Formula	Space group	Functional	Remark	Formation energy from the elements [eV atom⁻¹]
SrMg2P2O8	P-3	SevenNet-0 (machine-learned potential)	-	-2.76
Al4NPAs2	I-42m	WC	doubtful: it includes the strain energy of another functional's geometry	-0.60
ordered ZrNbTa<sub>2</sub>Si<sub>0.5</sub>Ge<sub>1.5</sub>	#107	AM05	doubtful: it includes the strain energy of another functional's geometry	-0.56
BaFe<sub>2</sub>P<sub>2</sub>O<sub>8</sub>	#148	r2SCAN+rVV10	-	-2.44
Ge<sub>5</sub>Si<sub>2</sub>C<sub>9</sub>	#6	HSE06	-	0.80
ordered Mg<sub>0.25</sub>Zn<sub>0.75</sub>Se<sub>0.5</sub>S<sub>0.5</sub>	#35	rev-vdW-DF2	doubtful: it includes the strain energy of another functional's geometry	-0.92
Ag-In-Sn compound Ag<sub>12</sub>In<sub>2</sub>Sn	#87	PET-OMat-S (machine-learned potential)	-	-0.04
Sr-Ir-In compound Sr<sub>2</sub>IrIn<sub>2</sub>	#12	HSE06	-	-0.41